DFT results

Calculations on CuCdAlTe3 (Cm) with r2SCAN+rVV10 yield a CBM effective mass of 0.14 m0.

Calculations on BaInAlSe4 (P4/nbm) with r2SCAN+rVV10, without spin-orbit coupling, over all directions yield a CBM effective mass of 0.31 m0.

Calculations on Al2Se3 (Cc) with r2SCAN, without spin-orbit coupling, over all directions yield a CBM effective mass of 0.26 m0.

With r2SCAN+rVV10, we obtain for Ba3Hf2O7 (I4/mmm) a CBM effective mass of 0.93 m0.

With r2SCAN+rVV10, we obtain for Sr2Zn2As3 (C2/m) a CBM effective mass of 0.29 m0.

With r2SCAN, without spin-orbit coupling, over all directions, we obtain for InGaAl2O6 (C2/c) a CBM effective mass of 0.36 m0.

Calculations on LiAsF6 (R-3) with r2SCAN+rVV10 yield a CBM effective mass of 1.21 m0.

Calculations on Pr2TeO6 (P2_12_12_1) with HSE06 with spin-orbit coupling where it matters, over all directions (remark: without spin-orbit coupling) yield a CBM effective mass of 0.59 m0.

Calculations on CaSn4Te5 (I4/mmm) with r2SCAN, over all directions yield a CBM effective mass of 0.19 m0.

With HSE06 with spin-orbit coupling where it matters, over all directions, we obtain for ReP4 (P-1) (carriers: electrons) a CBM effective mass of 0.26 m0.

Calculations on MgHgZn2S4 (I-42m) with r2SCAN, without spin-orbit coupling, over all directions yield a CBM effective mass of 0.22 m0.

With r2SCAN+rVV10, we obtain for Pb2CoWO6 (C2/m) a CBM effective mass of 1.38 m0.